First-principles data

According to DD-r2SCAN, Ga on In's site next to N on O's site in bixbyite In2O3 (Ia-3) (in its lowest form at each charge) (remark: not checked against measurements) has a relaxation volume in charge state 0 of -5.6 Å3.
According to HSE06, N on P's site next to a vacancy of Ga in zinc-blende GaP (F-43m) (in its lowest form at each charge) (remark: not checked against measurements) has a relaxation volume of the defect with charge -2, electron chemical potential at the VBM of -23.3 Å3, a V_rel (q = -2, EF = CBM) of -17.0 Å3, a lowest (most negative or least positive) strain derivative of the formation energy among defect orientations, (001) biaxial tension, charge state -2, Fermi level at the valence band maximum of 121 meV/%, a largest (most positive) strain derivative of the formation energy among defect orientations, (001) biaxial tension, charge state -2, Fermi level at the valence band maximum of 158 meV/%, a strain derivative of the defect formation energy for uniaxial stress along [110] (tensile strain positive), charge state -2, EF at the VBM, minimum over defect orientations of 31 meV/% and a formation energy change per unit tensile strain under [110] uniaxial stress, highest value over orientations, q = -2, EF at the valence band maximum of 123 meV/%.